Calculations on the H_i defect in Sm3Au3Bi4 in I-43d with r2SCAN+rVV10 with HSE06 band edges yield a unpaired electrons (charge +1) of 0.00 and a unpaired electrons (charge 0) of 1.

Calculations on the S_i defect in RbNaS in P4/nmm with r2SCAN+rVV10 with HSE06 band edges yield a unpaired electrons (charge +2) of 0.00, a unpaired electrons (charge +1) of 1, a unpaired electrons (charge 0) of 0.00 and a unpaired electrons (charge -2) of 0.00.

With r2SCAN with HSE06 band edges, we obtain for the S_i defect in ordered ZnSe0.5S0.5 in P-4m2 a unpaired electrons (charge +1) of 1, a unpaired electrons (charge 0) of 0.00 and a unpaired electrons (charge -2) of 0.00.

Calculations on the Cl_O defect in weberite-type Ca2Sb2O7 (8h site at (0, 0.09, 0.27)) with r2SCAN with HSE06 band edges (remark: further charges may be stable) yield a unpaired electrons (charge +1) of 0.00 and a unpaired electrons (charge 0) of 1.